a-Al2O3 with a surface OH coverage of 7.2 per nm², bis(tert-butylimido)bis(dimethylamido)molybdenum adsorbed on a full inhibitor layer of acetic acid (bound by AcOH + OH* → C2H3O2* + H2O; 5.4 per nm²), slab cell with a surface area of 1.11 nm² by rev-vdW-DF2//r²SCAN+rVV10 (remark: not checked against measurements; crowded by its periodic images; one patch of a glass that a learned potential made; the reference layer relaxed to a lower form; the slab has a lower form) => molecular adsorption energy (negative if bound) -0.73 eV
model SiOCH: methylated a-SiO2, 2.8 Si-CH3 nm⁻², 1.4 OH nm⁻², bis(cyclopentadienyl)nickel adsorbed on a full inhibitor layer of (dimethylamino)trimethylsilane (bound by SiMe3(NMe2) + H* → SiC3H9* + C2H7N; 0.7 per nm²), slab cell with a surface area of 1.45 nm² by optB88-vdW//r²SCAN+rVV10 (remark: not checked against measurements; one patch of a glass that a learned potential made; the slab may have a lower form) => molecular adsorption energy (negative if bound) -0.76 eV
bare Ru(10-10), bis(ethylcyclopentadienyl)ruthenium adsorbed, 0.92 nm² cell by RPBE//r²SCAN+rVV10 (remark: not checked against measurements; crowded by its periodic images; its electronic state is in doubt; r2SCAN+rVV10's magnetism here may be an artefact; the adsorbed molecule has a nearly broken bond) => molecular adsorption energy (negative if bound) -0.16 eV
bare TiC(100) surface, tricarbonyl(trimethylenemethane)ruthenium adsorbed, slab cell with a surface area of 1.21 nm² by RPBE//r²SCAN+rVV10 (remark: not checked against measurements; a lower, reacted state exists) => molecular adsorption energy (negative if bound) 0.65 eV
Si(100)-(2×1) with one Si–OH and one Si–H per dimer and all Si–OH sites along the same edge of the row, MoCl5 adsorbed, slab cell with a surface area of 1.18 nm² by optB88-vdW//r²SCAN+rVV10 (remark: not checked against measurements; a lower, reacted state exists; includes a surface proton's move) => molecular adsorption energy (negative if bound) -1.71 eV
clean TiSi2(001) with the C54 structure, (cyclopentadienyl)trimethoxohafnium adsorbed, slab cell with a surface area of 1.57 nm² by optB88-vdW//r²SCAN+rVV10 (remark: not checked against measurements; the slab has a lower form) => molecular adsorption energy (negative if bound) -3.40 eV
a-Si3N4 with 4.3 NH2/nm² and 4.3 NH/nm², bis(hexafluoroacetylacetonato)copper adsorbed, slab cell with a surface area of 2.33 nm² by rev-vdW-DF2//r²SCAN+rVV10 (remark: not checked against measurements; a lower, reacted state exists; one patch of a glass that a learned potential made; the slab has a lower form) => molecular adsorption energy (negative if bound) -1.35 eV
bare W(110), pentakis(dimethylamido)tantalum adsorbed on a full inhibitor layer of aniline (bound by aniline → C6H6N* + ½ H2; 2.7 per nm²), less one molecule per cell,, 1.48 nm² cell by rev-vdW-DF2//r²SCAN+rVV10 (remark: not checked against measurements) => molecular adsorption energy (negative if bound) -0.94 eV
Si0.5Ge0.5(100)-(2×1), with one H on each dimer atom, SiH3Cl adsorbed, 1.22 nm² cell by ωB97M-V//r²SCAN+rVV10 (remark: not checked against measurements; one random arrangement of the alloy) => molecular adsorption energy (negative if bound) -0.35 eV
bare Mo(110) surface, (tert-butylimido)tris(dimethylamido)tantalum adsorbed on a full inhibitor layer of aniline (bound by aniline → C6H6N* + ½ H2; 2.6 per nm²), slab cell with a surface area of 1.54 nm² by rev-vdW-DF2//r²SCAN+rVV10 (remark: not checked against measurements) => molecular adsorption energy (negative if bound) -0.81 eV
a-HfO2 with a surface OH coverage of 6.7 per nm², HfCl4 adsorbed on a full inhibitor layer of isopropanol (bound by iPrOH + OH* → C3H7O* + H2O; 5.0 per nm²), slab cell with a surface area of 1.19 nm² by optB88-vdW//r²SCAN+rVV10 (remark: not checked against measurements; one patch of a glass that a learned potential made) => molecular adsorption energy (negative if bound) -0.61 eV
bare TiN(100) surface, H2 adsorbed on a full inhibitor layer of trimethoxy(phenyl)silane (bound by SiPh(OMe)3 → SiC8H11O2* + CH3O*; 1.1 per nm²), slab cell with a surface area of 1.78 nm² by r²SCAN+rVV10 (remark: this method missed its lab check on layers' densities and losses) => molecular adsorption energy (negative if bound) -0.17 eV
model ruthenium native oxide, disordered RuO2 on Ru(0001), OH density 3.8 per nm², tetrakis(dimethylamido)hafnium adsorbed on a full inhibitor layer of 3-hexyne (bound by hexyne → C6H10*; 0.6 per nm²), slab cell with a surface area of 1.57 nm² by r²SCAN+rVV10 (remark: not checked against measurements; one patch of a glass that a learned potential made) => molecular adsorption energy (negative if bound) -3.25 eV
distorted bare cubic TaN(100) surface, pentakis(dimethylamido)tantalum adsorbed on a full inhibitor layer of bis(dimethylamino)dimethylsilane (bound by SiMe2(NMe2)2 → SiC4H12N* + C2H6N*; 1.3 per nm²), less one molecule per cell,, slab cell with a surface area of 1.54 nm² by rev-vdW-DF2//r²SCAN+rVV10 (remark: not checked against measurements; its electronic state is in doubt; the ideal slab's distortion is peculiar to this cell) => molecular adsorption energy (negative if bound) -1.40 eV
bare (100)-oriented Ge surface reconstructed into a p(2×2) pattern of tilted dimers, Si2H6 adsorbed, slab cell with a surface area of 1.28 nm² by HSE06-D3(BJ)//r²SCAN+rVV10 (remark: not checked against measurements) => molecular adsorption energy (negative if bound) -0.74 eV
model of the native oxide film on cobalt, wurtzite CoO(0001) with bridging OH at a surface density of 5.7 nm⁻², H2 adsorbed on a full inhibitor layer of 3-hexyne (bound by hexyne + H* → C6H11*; 2.8 per nm²), slab cell with a surface area of 1.40 nm² by rev-vdW-DF2//r²SCAN+rVV10 (remark: r2SCAN+rVV10 missed its lab check on layers' densities and losses; this method nearly closes the oxide's gap) => molecular adsorption energy (negative if bound) -0.06 eV
bare Cu(110) surface, tricarbonyl(trimethylenemethane)ruthenium adsorbed on a full inhibitor layer of (dimethylamino)trimethylsilane (bound by SiMe3(NMe2) → SiC5H14N* + ½ H2; 1.9 per nm²), less one molecule per cell,, slab cell with a surface area of 1.08 nm² by optB88-vdW//r²SCAN+rVV10 (remark: not checked against measurements) => molecular adsorption energy (negative if bound) -1.46 eV
CoSi2(111) terminating in a Si-Co-Si sandwich layer, without adsorbates, RuO4 adsorbed, slab cell with a surface area of 1.10 nm² by r²SCAN+rVV10 (remark: not checked against measurements) => molecular adsorption energy (negative if bound) -5.99 eV